freestanding MgO thin film with (110) surfaces and 10 cation layers derived from the Fm-3m rocksalt structure, 2×2 cell, with 2 × (O replaced by 2 F) on each face per 50 Å² cell / one-shot HSE06 on r2SCAN+rVV10 orbitals and geometries (remark: this method missed its lab check; the k-mesh can miss a band edge) / E_vac − E_VBM(bulk) averaged over both surfaces: 8.45 eV
zirconium diboride (ZrB2) [P6/mmm, hexagonal], AlB2-type structure, in shear on (11-22) along [11-2-3], other stresses relaxed / r²SCAN (remark: past the first instability in r2SCAN) / bond length d of the most stretched B–B pair at a shear strain of 21%: 2.014 Å / bond length d of the most stretched B–B pair at a shear strain of 24.5%: 2.055 Å / bond length d of the most stretched B–B pair at a shear strain of 28%: 2.094 Å / bond length d of the most stretched B–B pair at a shear strain of 31.5%: 2.136 Å / bond length d of the most stretched B–B pair at a shear strain of 35%: 2.181 Å / bond length d of the most stretched B–B pair at a shear strain of 38.5%: 2.228 Å
a 5-atom W cluster on bare cubic TaN(100), distorted, unreacted with the surface / GGA-PBEsol (remark: the same calculation in r2SCAN+rVV10 missed its lab check; rests on an intact structure that is metastable against reacting with the surface; a soft, vacancy-free slab, unlike the real crystal) / energy of the heaped or upright form less the flat-lying form: -0.76 eV
low-density a-InGaZnO4 model with ρ = 5.53 g·cm⁻³, O atom (of a hydroxyl; neighbours In at 2.09 Å (which has 5 O), In at 2.14 Å (6 O), In at 2.52 Å (7 O); H at 0.996 Å; 1.0 Å from the defect) at interstitial H (charge +1; as a hydroxyl; nearest metals Zn at 2.5 Å, In at 2.6 Å, In at 2.6 Å, In at 2.7 Å and Ga at 2.9 Å) / LAK with a full core hole on r2SCAN geometries (remark: such values missed their lab check; a learned potential made the glass) / ΔE_onset (O K-edge XAS, relative to the same atom without the defect): 1.93 eV / O K-edge XAS centroid shift vs. the same atom in the defect-free structure: 1.33 eV
gaseous Ir(acac)(CO)2, acac: acetylacetonato / ωB97M-V//PBE0-D3(BJ) / electronic ground-state spin multiplicity: 1
gas-phase reaction [AlMe2(vinyl)]2 → 2 AlMe2(vinyl) / a collision-limit estimate on r2SCAN-D4//PBE0-D3(BJ) (remark: not checked against measurements) / log10 of an upper bound on the high-pressure rate constant in s⁻¹ at 200 °C: 6.6 / log10 of an upper bound on the high-pressure rate constant in s⁻¹ at 300 °C: 8.9 / log10 of an upper bound on the high-pressure rate constant in s⁻¹ at 400 °C: 10.5
amorphous Ga-Zn mixed oxide with a molar Ga-to-Zn ratio of 1:5, O atom (bonded to 1 Ga and 2 Zn; 3.83 Å from the defect) at interstitial H (charge -1; as a hydroxyl; nearest metals Zn at 2.4 Å, Zn at 2.4 Å, Zn at 2.4 Å, Ga at 2.9 Å and Zn at 2.9 Å) / HSE06 on r2SCAN geometries (remark: such values missed their lab check; a learned potential made the glass; metals trap two of the electrons, and in HSE06 such forms are almost never as stable as charge +1) / ¹⁷O QCC (C_Q): 4.19 MHz
β-Ga2O3 [C2/m], C on O's site next to interstitial H, charge -1, at a 3-fold site of O, Cs symmetry / RPBE at r2SCAN's lattice / bond length r(C–H) in the defect centre: 1.084 Å
SiOCH, modeled as methylated amorphous SiO2 with 2.8 Si-CH3 and 1.4 OH per nm², reaction PH2(tBu) → C4H10P* + H* (by P-H scission, with the H going to the surface's O, opening one of the surface's Si-O bonds; PH2(tBu) = (tert-butyl)phosphine), 1.45 nm² cell, gas at 10 Pa / transition-state theory on r2SCAN+rVV10 (remark: this method missed its lab check on sticking probabilities; one patch of a glass that a learned potential made; the product can fall back, so it assumes a further step that takes 1 s; the slab may have a lower form; with estimated vibrations) / log10(r_net / s⁻¹) per site at 150 °C, competing reactions neglected: -34.5 / log10(r_net / s⁻¹) per site at 250 °C, competing reactions neglected: -30.7 / log10(r_net / s⁻¹) per site at 350 °C, competing reactions neglected: -28.0 / log10(r_net / s⁻¹) per site at 450 °C, competing reactions neglected: -26.1
overlayer of C6H6 on the TiSi2(131) slab terminated by both Si and Ti atoms (Strukturbericht C54, bulk axes a < b < c), 1.84 nm² cell / optB88-vdW//rev-vdW-DF2 (remark: not checked against measurements; at best metastable in rev-vdW-DF2; a forced packing, past saturation) / average chemisorption or physisorption energy per adsorbate at 3.3 per nm², negative if bound: -0.60 eV
Cl on O's site in a stack of amorphous SiO2 between Mo(110) electrodes with 1.8 more O per nm², 2.0 Å from the electrode's outer plane at interface 1, at a site bonded to 2 Mo + 1 Si, 8.9×10¹³ per cm² / LAK (remark: one site in one model; the defect moves or rebonds away from this site; includes another atom's leaving its site; includes a wider rearrangement of the stack; not checked against measurements) / E_form (EF = electrode Fermi level, μ referenced to molecular Cl2 and O2): 1.72 eV
palladium monosilicide (PdSi) [Pnma, orthorhombic], point defect V_Pd / RPBE + dilute-defect thermodynamics with r2SCAN vibrations (remark: the same calculation in r2SCAN missed its lab check on diffusion in compounds) / log10 of the equilibrium defect concentration per lattice site at 400 °C in the stoichiometric crystal: -6.0 / base-10 logarithm of the equilibrium number of defects per lattice site at 400 °C in off-stoichiometric material with 0.2 at.% excess palladium: -9.6 / base-10 logarithm of the equilibrium number of defects per lattice site at 400 °C in off-stoichiometric material with 0.2 at.% excess silicon: -3.3